DFT results

r2SCAN+rVV10 predicts that initially bare wurtzite ZnO(10-10), after replacing 0.7 O per nm² by 2 F each (1.34 nm² cell) has a mean Bader charge (added F bonded to 3 Zn) of -0.79 e and a mean F-Zn bond length (added F bonded to 3 Zn) of 2.042 Å.

r2SCAN+rVV10 gives F-containing a-Al2O3 with 0.9 HF/nm² adsorbed (rearranged structure) (surface unit cell of 1.11 nm²) (remark: a rebuilt layer, which a real surface needn't reach; one patch of a glass that a learned potential made) a mean Bader charge (added F bonded to 1 Al) of -0.88 e and a mean F-Al bond length (added F bonded to 1 Al) of 1.646 Å.

r2SCAN+rVV10 predicts that Cl/O/Mo(110) (14.3 Cl nm⁻² adsorbed after ½ ML O in threefold hollows with 2×1 order) (surface unit cell of 1.12 nm²) (remark: a rebuilt layer, which a real surface needn't reach) has a mean Bader charge (added Cl bonded to 1 Mo) of -0.50 e and a mean Cl-Mo bond length (added Cl bonded to 1 Mo) of 2.279 Å.

r2SCAN+rVV10 gives initially bare Cu(100), after adsorbing 1.0 N per nm² (1.01 nm² cell) a mean Bader charge (added N bonded to 5 Cu) of -1.19 e and a mean N-Cu bond length (added N bonded to 5 Cu) of 1.946 Å.

r2SCAN+rVV10 predicts that fluorinated rutile SnO2(110), with 4.7 terminal F and 4.7 bridging F per nm², after adsorbing 6.2 HF per nm² (1.29 nm² cell) (remark: a rebuilt layer, which a real surface needn't reach; sensitive to the slab's thickness) has a mean Bader charge (added H bonded to 1 O) of 0.68 e and a mean H-O bond length (added H bonded to 1 O) of 0.995 Å.

r2SCAN+rVV10 predicts that F/Si(100), coverage 8.5 F nm⁻², adsorbed on the clean p(2×2) buckled-dimer reconstruction (surface unit cell of 1.18 nm²) (remark: a rebuilt layer, which a real surface needn't reach) has a mean Bader charge (added F bonded to 1 Si) of -0.87 e and a mean F-Si bond length (added F bonded to 1 Si) of 1.596 Å.

r2SCAN+rVV10 predicts that AlN(10-10), with one NH2 on each top Al and one H on each top N, after adsorbing 2.2 HF per nm² (surface unit cell of 0.93 nm²) has a mean Bader charge (added F bonded to 1 Al) of -0.90 e and a mean F-Al bond length (added F bonded to 1 Al) of 1.690 Å.

r2SCAN+rVV10 gives O-covered diamond(100) at 15.8 O atoms/nm², starting from the clean (2×1) symmetric-dimer surface (surface unit cell of 1.01 nm²) (remark: a rebuilt layer, which a real surface needn't reach; r2SCAN+rVV10's magnetism here may be an artefact) a mean Bader charge (added O bonded to 1 C) of -1.08 e and a mean O-C bond length (added O bonded to 1 C) of 1.185 Å.

r2SCAN+rVV10 predicts that initially bare bixbyite In2O3(111), after adsorbing 4.5 H per nm² (1.78 nm² cell) (remark: a rebuilt layer, which a real surface needn't reach; electrons probably enter the slab's conduction band, so it's sensitive to the cell and method) has a mean Bader charge (added H bonded to 1 O) of 0.58 e and a mean H-O bond length (added H bonded to 1 O) of 0.965 Å.

r2SCAN+rVV10 predicts that a rearranged form of α-cristobalite SiO2(101) with NH2, after replacing 2.5 NH2 per nm² by Cl (surface unit cell of 1.63 nm²) (remark: the surface is metastable, as it has a lower form) has a mean Bader charge (added Cl bonded to 1 Si) of -0.79 e and a mean Cl-Si bond length (added Cl bonded to 1 Si) of 2.038 Å.

r2SCAN+rVV10 predicts that initially bare m-ZrO2(-111) after substitution of 6.8 O/nm² by 2 Br per O removed (surface unit cell of 1.33 nm²) (remark: a rebuilt layer, which a real surface needn't reach) has a mean Bader charge (added Br bonded to 2 Zr) of -0.61 e and a mean Br-Zr bond length (added Br bonded to 2 Zr) of 2.747 Å.

r2SCAN+rVV10 predicts that the Ni(110) surface carrying 1.5 adsorbed hydrogen atoms per nm², with no termination before adsorption (surface unit cell of 0.68 nm²) (remark: its electronic state is in doubt) has a mean Bader charge (added H bonded to 3 Ni) of -0.30 e and a mean H-Ni bond length (added H bonded to 3 Ni) of 1.707 Å.

r2SCAN+rVV10 gives the surface formed by adsorbing HCl on bare InP(110) at an areal density of 2.0 nm⁻² (surface unit cell of 1.47 nm²) a mean Bader charge (added H bonded to 1 P) of -0.45 e and a mean H-P bond length (added H bonded to 1 P) of 1.415 Å.

r2SCAN+rVV10 gives initially bare NiSi(010), in the setting Pnma, whose b is the shortest axis, after adsorbing 3.5 Br per nm² (1.13 nm² cell) (remark: a rebuilt layer, which a real surface needn't reach; the starting surface has a lower form) a mean Bader charge (added Br bonded to 1 Si) of -0.65 e and a mean Br-Si bond length (added Br bonded to 1 Si) of 2.248 Å.

r2SCAN+rVV10 predicts that the initially bare rutile TiO2(110) surface at HF coverage of 7.8 nm⁻² (surface unit cell of 1.15 nm²) (remark: a rebuilt layer, which a real surface needn't reach; sensitive to the slab's thickness) has a mean Bader charge (added H bonded to 1 O) of 0.68 e and a mean H-O bond length (added H bonded to 1 O) of 1.021 Å.

r2SCAN+rVV10 predicts that initially clean amorphous InGaZnO4 with 6.0 O atoms per nm² replaced by S (surface unit cell of 1.16 nm²) (remark: a rebuilt layer, which a real surface needn't reach; one patch of a glass that a learned potential made) has a mean Bader charge (added S bonded to 1 Ga and 2 In) of -0.92 e, a mean S-In bond length (added S bonded to 1 Ga and 2 In) of 2.614 Å and a mean S-Ga bond length (added S bonded to 1 Ga and 2 In) of 2.255 Å.